DFT results

PBEsol predicts that a Co_Ta× center in TaIrCo2 (P4/mmm) (32-atom cell, from the pure elements) has a defect formation enthalpy ΔHf of 2.69 eV.
PET-OMAD-S (machine-learned potential) predicts that a V_S× center in CaYPS (Pmmm) (under -1.6% of biaxial strain in the (100) plane (on the ordered crystal's own axes), 32-atom cell, from the pure elements) has a defect formation enthalpy ΔHf of 4.57 eV.
optB88-vdW predicts that a H_i× center in PdSeS (P2_1/c) (24-atom cell, from the pure elements) (remark: doubtful: it includes the strain energy of another functional's geometry) has a defect formation enthalpy ΔHf of 0.61 eV.
vdW-DF predicts that a V_Se× center (site 1 of 4) in TaSSe (P3m1) (36-atom cell, from the pure elements) (remark: doubtful: it includes the strain energy of another functional's geometry) has a defect formation enthalpy ΔHf of 2.48 eV.
PET-OMAD-S (machine-learned potential) gives a neutral Cd interstitial in CdZnO2 (P3m1) (36-atom cell, from the pure elements) a defect formation enthalpy ΔHf of 1.97 eV.
PBE gives a V_Ga× center in Nb2GaC MAX phase (32-atom cell, from the pure elements) a defect formation enthalpy ΔHf of 2.62 eV.
PBEsol predicts that a V_Al× center (site 1 of 3) in Na7Al3O8 (P-1) (36-atom cell, from the pure elements) has a defect formation enthalpy ΔHf of 11.99 eV.
PBE gives a V_O× center in Sc2O2Se (I4/mmm) (25-atom cell, from the pure elements) (remark: doubtful: it includes the strain energy of another functional's geometry) a defect formation enthalpy ΔHf of 5.37 eV.
AM05 predicts that a neutral Ru vacancy in RuAl (P4/mmm) (under -2.4% of biaxial strain in the (001) plane, 32-atom cell, Al-rich) (remark: doubtful: it includes the strain energy of another functional's geometry) has a defect formation enthalpy ΔHf of 0.51 eV.
WC gives a neutral P vacancy in KNiPS4 (P42/mnm) (28-atom cell, from the pure elements) (remark: doubtful: it includes the strain energy of another functional's geometry) a defect formation enthalpy ΔHf of 3.11 eV.
LDA predicts that a Ga_i× center in InGa2As3 (P1) (24-atom cell, from the pure elements) (remark: doubtful: it includes the strain energy of another functional's geometry) has a defect formation enthalpy ΔHf of 2.00 eV.
r2SCAN gives a neutral Te vacancy in SnCdSeTe (R3m) (28-atom cell, from the pure elements) a defect formation enthalpy ΔHf of 1.80 eV.
rVV10 predicts that a Ti_Nb× center in TiNbSi4 (F222) (36-atom cell, from the pure elements) (remark: doubtful: it includes the strain energy of another functional's geometry) has a defect formation enthalpy ΔHf of -0.18 eV.
SevenNet-l3i5 (machine-learned potential) gives a neutral O interstitial in InGaTe2 (P2/m) (24-atom cell, from the pure elements) a defect formation enthalpy ΔHf of -1.24 eV.
PBE+D3(BJ) gives a Sb_i× center in BiSb3SeTe5 (Cm) (30-atom cell, from the pure elements) a defect formation enthalpy ΔHf of 2.06 eV.
TPSS predicts that a V_Ge× center in GeSi3O8 (P2/m) (48-atom cell, from the pure elements) (remark: doubtful: it includes the strain energy of another functional's geometry) has a defect formation enthalpy ΔHf of 10.97 eV.
PET-MAD-S 1.6 (machine-learned potential) gives a Sc_Ru× center in ScRuP (P-62m) (27-atom cell, from the pure elements) a defect formation enthalpy ΔHf of 0.51 eV.
r2SCAN predicts that a Ge_Si× center (site 4 of 5) in GeSi5N8 (Pm) (28-atom cell, from the pure elements) has a defect formation enthalpy ΔHf of 2.67 eV.
PBEsol gives a V_Si× center (site 3 of 3) in Ge5Si3 (R3m) (32-atom cell, Si-rich) (remark: doubtful) a defect formation enthalpy ΔHf of 2.17 eV.
PBEsol predicts that a V_Sc× center in In2ScAlO6 (P-6m2) (40-atom cell, from the pure elements) has a defect formation enthalpy ΔHf of 13.53 eV.
PBEsol predicts that a neutral Ge-on-Si antisite (next to 1 C) in Si3CGe2 (P3m1) (24-atom cell, from the pure elements) has a defect formation enthalpy ΔHf of 0.46 eV.
r2SCAN predicts that a neutral Zn vacancy in Mg2CdZnO4 (Pmm2) (32-atom cell, from the pure elements) has a defect formation enthalpy ΔHf of 4.50 eV.
LDA predicts that a V_Ga× center in GaP (R-3m) (28-atom cell, P-rich) (remark: doubtful: it includes the strain energy of another functional's geometry) has a defect formation enthalpy ΔHf of 2.54 eV.
PBE gives a V_Ta× center in TaNbO5 (Pm) (28-atom cell, from the pure elements) a defect formation enthalpy ΔHf of 16.78 eV.